First-principles data

When HfRu on amorphous Al2O3 is calculated with r2SCAN with HSE06 band edges (remark: a learned potential made the glass; doubtful), the hole barrier height is 4.731 eV.

We ran r2SCAN with hybrid band edges on the a-Ho<sub>0.9</sub>Zr<sub>0.1</sub>O<sub>1.13</sub>N<sub>0.28</sub>/gallium nitride interface (remark: a learned potential made the glass; 4f levels left out) and found that its valence band offset of the semiconductor with respect to the insulator is -0.373 eV.

When a-HfO<sub>2</sub> with a Ru<sub>3</sub>Pt overlayer is calculated with r2SCAN with HSE06 band edges (remark: a learned potential made the glass; doubtful), the hole barrier height is 3.297 eV.

When largely disordered Cd3Lu on amorphous ZrO2 with 4.5 O/nm² between them is calculated with r2SCAN with HSE06 band edges (remark: a learned potential made the glass; doubtful), the hole barrier height is 3.863 eV.